{"formula": "orthorhombic Sr₂HgNpS₅", "sg": "Cmc2₁, #36", "xc": "r2SCAN+rVV10", "effective valence band density of states (300 K) [cm⁻³]": 1.3e+19, "spacing between the uppermost valence band and the next one of like spin [eV]": 0.13, "absolute VBM↑–VBM↓ separation [eV]": 0.21}
{"formula": "triclinic Hg₃MoSe₂F₆", "sg": "P-1, #2", "xc": "r2SCAN+U", "effective valence band density of states (300 K) [cm⁻³]": 1e+20, "spacing between the uppermost valence band and the next one of like spin [eV]": 0.04, "absolute VBM↑–VBM↓ separation [eV]": 1.58}
{"formula": "monoclinic Tl₂Pb₂NpO₆", "sg": "C2/m, #12", "xc": "r2SCAN", "effective valence band density of states (300 K) [cm⁻³]": 1.3e+21, "spacing between the uppermost valence band and the next one of like spin [eV]": 0.22, "absolute VBM↑–VBM↓ separation [eV]": 0.30}
{"formula": "brownmillerite Sr₂Mn₂O₅", "sg": "Ima2, #46", "xc": "r2SCAN+U", "effective valence band density of states (300 K) [cm⁻³]": 6.3e+19, "spacing between the uppermost valence band and the next one of like spin [eV]": 0.05, "absolute VBM↑–VBM↓ separation [eV]": 0.72}